Q: What does harmonic transition-state theory on optB88-vdW//rev-vdW-DF2 give for the surface reaction CH2CC(ads) + O(ads) → CHCC(ads) + OH(ads) on Ru(10-15) (remark: the same calculation in rev-vdW-DF2 missed its lab check on barriers; a much lower path may exist)?
A: The log10(kf/s⁻¹) at 200 °C, per site at unit coverages is -5.6, the log10(kf/s⁻¹) at 300 °C, per site at unit coverages is -2.3, the log10(kf/s⁻¹) at 400 °C, per site at unit coverages is 0.1 and the log10(k_rev/s⁻¹) at 300 °C, per site at unit coverages is 1.8.

Q: What does harmonic transition-state theory on r²SCAN+rVV10//rev-vdW-DF2 give for the surface reaction SiH2Cl2_ads → SiH2Cl_ads + Cl_ads on single-crystal Mo(321) (remark: the same calculation in rev-vdW-DF2 missed its lab check on barriers; it probably has a faster way to split; the saddle is mainly another motion than the bond's breaking; further bonds break past the saddle)?
A: The log10 of the forward rate constant in s⁻¹ at 200 °C is 12.2, the log10 of the forward rate constant in s⁻¹ at 300 °C is 12.3, the log10 of the forward rate constant in s⁻¹ at 400 °C is 12.4, the log10(k_rev/s⁻¹) at 300 °C, per site at unit coverages is -20.9 and the log10 of the reactive sticking probability at 300 °C is 0.0.